DFT results

Formula & Space group & System & Theory & Remark & Result \\
\hline
orthorhombic MnTa2W(0 0 1) surface & #51 & 8.8-Å-thick slab & LDA & - & E_vac − EF 5.10 eV \\
tetragonal AlRu3Ta2(1 0 1) surface & #123 & 8.8-Å-thick slab & r²SCAN & - & γ_surf 3.07 J/m² \\
orthorhombic CuGa2Pd3 & #72 & - & PBEsol & without LO-TO splitting & highest phonon wavenumber at q = 0 (without LO–TO splitting) 308 1/cm \\
trigonal Cl6CsMgTl(11-20) surface & #149 & 13.3-Å-thick slab & LDA & - & electron affinity χ 5.35 eV \\
hexagonal Al2As3Ga & #186 & - & GW (G0W0@r2SCAN) & - & theoretical Eg (direct) 2.099 eV \\
Ca3Ge2In3Rh & - & film with its surfaces parallel to the (10-10) planes, ≈13-Å-thick layer with the outermost Ca substituted by Sr, indices in the ordered crystal's lattice basis & r²SCAN & - & density of states N(E) averaged over approximately EF ± 0.2 eV 0.578 states/eV per atom \\
monoclinic Ge2Mo2Si8W3 & #12 & zinc incorporated on the germanium sublattice, 1 of 6 replaced & PBEsol & - & density of states N(E) averaged over approximately EF ± 0.4 eV 0.216 states/eV per atom \\
tetragonal AlCoIrPt & #99 & germanium incorporated on the aluminum sublattice, 25% Ge doping & PBEsol & - & density of states N(E) averaged over approximately EF ± 0.4 eV 0.810 states/eV per atom; degree of spin polarisation around EF -48.04 %; net spin magnetization integrated over the cell 9.398 μB; largest single-site spin moment (m_max) 1.917 μB \\
trigonal IrO6PoRb & #149 & - & PBEsol & - & net magnetic moment μ 0.22 μ_B/atom \\
cubic AsCoTe(0 0 1) surface & #198 & 8.9-Å-thick slab & SCAN+rVV10 & - & theoretical Eg (direct) 0.381 eV \\
trigonal AuPt2 & #164 & - & rVV10+SOC & - & enthalpy of formation 0.03 eV atom⁻¹ \\
Br2HTl & - & film with its surfaces parallel to the (100) planes, ≈7-Å-thick layer, indices in the ordered crystal's lattice basis & LDA & - & theoretical bandgap energy 2.61 eV \\